First-principles data

* reaction (Cp)* → cyclo[CCHCHCHCH]* + H* on Ru/Si-terminated CsCl-type RuSi(110): r2SCAN+rVV10//rev-vdW-DF2 (remark: not checked against measurements) ΔE_rxn (species adsorbed separately) 0.33 eV
* the reaction Ni(PF3)4* → Ni(PF3)3* + PF3* on Al/Ni-terminated NiAl(110) precovered with 4.9 Al(CH3) per nm², 1.64 nm² cell: rev-vdW-DF2 (remark: this method missed its lab check on clean surfaces' barriers; only an estimate, as no saddle converged) E_a from the adsorbed reactant 0.76 eV, reverse E_a relative to isolated adsorbed products 1.79 eV
* interstitial Cu in amorphous La2Hf2O7, E_F halfway between the valence and conduction band edges: PBEsol on r2SCAN geometries (remark: not checked against measurements; a learned potential made the glass) minimum-energy charge state q 1 e
* non-crystalline In–Ga–Zn oxide with [In]:[Ga]:[Zn] = 3:1:2, In atom (neighbours O at 2.10, 2.12, 2.17 and 2.33 Å; H at 1.85 Å; nearest metal In at 3.04 Å; 1.85 Å from the defect) at an O vacancy holding one H (charge +1; as H on metal; the missing O was bonded to 1 In and 3 Zn; nearest metals Zn at 2.0 Å, In at 2.1 Å, Zn at 2.4 Å, Zn at 2.5 Å and Zn at 3.4 Å): HSE06 ΔSCF on r2SCAN geometries (remark: not checked against measurements; a learned potential made the glass; without the cell's charged background, about 0.2 eV higher per unit of positive charge) In 3d binding energy relative to the average for indium in the defect-free film 0.20 eV
* amorphous InGaZnO4 (cooled at 270 K/ps), O atom (bonded to 2 In, 1 Ga and 1 Zn; 3.90 Å from the defect) at an O vacancy (charge +2; the missing O was bonded to 2 In and 1 Ga; nearest metals Ga at 2.1 Å, In at 2.4 Å, In at 2.8 Å, Ga at 3.5 Å and In at 3.8 Å): LAK on r2SCAN geometries (remark: such values missed their lab check; a learned potential made the glass; includes a lasting rearrangement of the glass) ¹⁷O quadrupole coupling C_Q (eQV_zz/h) -3.74 MHz
* clean Ru(0001), C atom (bonded to 2 H and 2 C) of intact adsorbed (2,4-dimethylpentadienyl)(ethylcyclopentadienyl)ruthenium, 0.99 nm⁻² coverage: r2SCAN ΔSCF on r2SCAN+rVV10 geometries (remark: not checked against measurements; partly dissociated, with a bond stretched by over 18%) initial-state part of the C 1s shift (relative to C bonded to 2 H and 2 C in gaseous Ru(EtCp)(dmpd), after adding the adsorbate-free surface's work function) 1.67 eV
* Mo(110), with half a layer of O in threefold hollows (2×1), Al atom (in CH3AlCl; bonded to C and Cl, and to 2 O of the surface) of reacted AlMe2Cl (split into CH3AlCl (on Mo and O) and CH3 (on Mo)), coverage 0.89 per nm²: r2SCAN ΔSCF on r2SCAN+rVV10 geometries (remark: its lab check passed, but had no case like this; its calibration, in a metal, may not carry over; other products may be lower) Al 2p3/2 binding energy (referenced to the Fermi level, calibrated to one measured line) 74.30 eV
* free-standing β-Ga2O3 (001) slab (C2/m phase) with 6 cation layers, indexed on a 12.2 × 3.0 × 5.8 Å cell, 2×1 cell, with 2 × (O replaced by 2 F) on each face per 37 Å² cell: r2SCAN+rVV10 (remark: not checked against measurements) surface energy per unit area (mean of both faces, relative to the crystal and free HF and H2O at 0 K) -0.18 J/m2, energy relative to the bulk β (C2/m) phase and free HF and H2O at 0 K -34.9 meV per cation, reaction energy relative to the bare film per O replaced by 2 F, consuming HF and releasing H2O (negative if favorable) -2.383 eV, abs(E_vac(top face) − E_vac(bottom face)) 0.00 eV, IP − IP_bare (each from the bulk valence band edge and averaged over both faces) 0.58 eV
* monoclinic HfO2(-111) hydroxylated to 2.3 OH/nm² at terminal sites and 2.3 OH/nm² at bridging sites, reaction aniline → NHPh* + H* (by N-H scission), lateral cell area: 1.31 nm²: rev-vdW-DF2//r2SCAN+rVV10 (remark: not checked against measurements; the reference surface relaxed to a lower form; the surface rearranged as it relaxed) reaction energy from the separated reactants to the adsorbed products, with the surface annealed -0.79 eV
* β-Si3N4(0001) with 6.0 OH and 6.0 NH per nm², ordered monolayer of the silanetriol C12H12O3Si (O-H* + R-Si(OH)3 → O-Si(OH)2R* + H2O, R = biphenyl-4-yl), 4 molecules per nm², 2 per cell: rev-vdW-DF2 (remark: not checked against measurements; the silanes aren't cross-linked) monolayer formation energy per molecule from the uncoated substrate and the vapor (negative values favorable) -0.92 eV, SAM formation energy per area vs the unfunctionalized surface and gas-phase precursor (favorable when negative) -3.7 eV/nm²
* RhBr(CO)⁻(g) → RhBr⁻(g) + CO(g): ωB97M-V//ωB97X-D3(BJ) (remark: not checked against measurements) energy change on dissociation at 0 K 2.84 eV
* Mo on Ni's site in amorphous Ni50Ta50, mean over sites: r2SCAN meta-GGA (remark: a learned potential made the glass) net Bader charge of Mo -0.24 e, V_Bader(Mo) 16.3 Å^3, on-site magnetic moment of Mo 0.0 μ_B, separation of the molybdenum atom from its closest neighbor 2.44 Å